Simulation summary

Task: estimate the r2SCAN result for interstitial He in LuHf2Ta4N8 [P2/m].
Answer: binding energy of one added He atom -0.73 eV, volume that one added He atom takes up 1.9 Å³ and change of the cell's net moment with one He atom added 0.00 μB

Q: What does r2SCAN give for Ge₁₂Si₁₂O₄₇Se [P1]?
A: The density is 3.51 g/cm³, the energy above competing phases is 75 meV/atom and the cohesive energy is 5.59 eV/atom.